Computed values

Boltzmann equation in r2SCAN+rVV10, with Ga's mass set to 137.3 gives luzonite-type In$_{0.25}$Ga$_{0.75}$As (temperature: 300, mass of: Ga, mass: 137.3) a κ$_l$,avg (300 K, BTE, r2SCAN, mass of one element modified) of 30.84 W/(m K), a lattice thermal conductivity along the most conductive direction at 300 K (BTE, r2SCAN, atomic mass of one element changed) of 30.84 W/(m K), a κ$_{lat}$ along the lowest-conductivity axis (T = 300 K, BTE, r²SCAN, mass of one atomic species changed) of 30.84 W/(m K), a κ$_L$,max/κ$_L$,min at 300 K (r²SCAN, BTE, mass of one element modified) of 1.00, an isotopically pure average lattice thermal conductivity at 300 K (r2SCAN, BTE, one element's mass changed) of 31.81 W/(m K) and a mean fractional linewidth ⟨Γ/ω⟩ at T = 300 K from the phonon BTE (r2SCAN, one element assigned a different mass) of 0.80 %.
r2SCAN+rVV10 gives MgIn2Ge2 [P4/mbm] a net magnetic moment μ of 0.00 Bohr magnetons per atom.
r²SCAN gives a (100) slab of orthorhombic BaSi$_2$ a surface energy σ of 0.53 J/m².
r²SCAN predicts that HfTi2C2 [R-3m] has a formation energy of -0.84 eV/atom.
When TiO2 (P42/mnm) is measured, the highest zone-centre phonon is 826 cm⁻¹ (rutile, Raman-active B2g mode). HSE06 predicts that rutile TiO2 [P42/mnm] (remark: without LO-TO splitting) has an ω$_{max}$(Γ) of 828 cm-1.
r2SCAN+rVV10 gives monoclinic O$_4$PbZr [P2/c, No. 13] a formation energy of -2.38 eV/atom.
r2SCAN+rVV10 gives trigonal In$_2$KSn$_3$ [P-3m1, No. 164] a shear modulus of 6 GPa and an elastic modulus of 18 GPa.
r²SCAN gives cubic ordered Hf$_{0.5}$Zr$_{0.5}$Os [Fm-3m, No. 225] a net magnetic moment μ of 0.00 Bohr magnetons per atom.
r²SCAN gives monoclinic SbSe$_3$Y [P2$_1$/m, No. 11] an ion-clamped dielectric constant (r²SCAN) of 8.58.
r²SCAN gives orthorhombic PdScSi [Pnma, No. 62] an atomic volume of 16.5 Å^3/atom.
r2SCAN+U gives tetragonal CrO$_6$SbTi [P-42$_1$m, No. 113] a bulk elastic modulus of 219 GPa.
r2SCAN+rVV10 predicts that cubic CdPb$_3$Se$_4$ [Pm-3m, No. 221] has a crystallographic density D$_x$ of 7.95 g cm⁻³, a signed distance to the hull of all other phases (positive above) of 60 meV/atom, an atomisation energy per atom of 3.30 eV/atom and a D(E$_F$) of 0.07 per eV per atom.
r²SCAN predicts that pyrochlore La$_2$O$_7$Ti$_2$ has an ion-clamped dielectric constant (r²SCAN) of 5.59.
r²SCAN predicts that Y₃SnC(210) [Pm3̄m] has a surface energy σ of 1.40 J/m².
r²SCAN gives monoclinic ordered Mg$_{0.5}$Hg$_{0.5}$F$_2$ [P2$_1$/c, No. 14] a bulk elastic modulus of 79 GPa.
r²SCAN gives O3-NaO$_2$Sc an a-axis lattice thermal conductivity at 300 K (r2SCAN, phonon BTE) of 15.40 W/(m K), a b-axis κ$_l$ at T = 300 K obtained by solving the BTE with the r²SCAN functional of 15.40 W/(m K), a lattice thermal conductivity along [001] at 300 K obtained by solving the BTE with r2SCAN force constants of 6.93 W/(m K), a phonon MFP at 50% of cumulative κ$_L$ at 300 K from the Boltzmann transport equation with r2SCAN of 15.7 nm, a lattice contribution to the thermal conductivity at 300 K (directional average, single isotope per element, r2SCAN + BTE) of 12.58 W/(m K) and a four-phonon (4ph) share of scattering among the phonons responsible for heat transport at 300 K from the Peierls–Boltzmann equation in r2SCAN of 8.7 %.